First-principles data

HSE06 predicts that N on Si's site with added H near the interface of nitrided SiO2 on Si(001) (2.6 Å deep in Si, measured from interface 1) (remark: one site in one model; one charge is only metastable; the passivant doesn't stay bonded at the defect; includes a wider rearrangement of the stack; this method missed its lab check) has a transition level above valence band of Si (+2/+1) of -0.06 eV.

TASK gives an O-vacancy center plus extra H in the near-interface region of the Si₄O₅N₂/Si(001) structure (distance from interface 1 into the amorphous Si₄O₅N₂: 1.5 Å) (remark: one site in one model; a metastable level in HSE06; the passivant doesn't stay bonded at the defect; its rebonding leaves an atom further out short of a bond; the same calculation in HSE06 missed its lab check) a transition level above valence band of Si (+1/0) of 0.90 eV and a transition level above valence band of Si (0/-1) of 0.00 eV.

HSE06 predicts that Ge on Si's site near the interface of HfO2/SiO2 on Si(001) (0.7 Å into the amorphous SiO2 from interface 2, the first interface of SiO2 with HfO2, at a site bonded to 4 O) (remark: one site in one model; one charge is only metastable; includes a wider rearrangement of the stack; not converged with the cell's size; this method missed its lab check) has a transition level above valence band of Si (-1/-2) of -0.36 eV, a transition level below conduction band of Si (-1/-2) of 1.49 eV, a transition level above valence band of amorphous SiO2 (-1/-2) of 3.19 eV, a transition level below conduction band of amorphous SiO2 (-1/-2) of 4.28 eV, a transition level above valence band of amorphous HfO2 (-1/-2) of 2.83 eV and a transition level below conduction band of amorphous HfO2 (-1/-2) of 2.72 eV.